hexagonal TiZnCu in P6/mmm, No. 191
functional: TM
remark: doubtful: it includes the strain energy of another functional's geometry
formation enthalpy: -0.15 eV per atom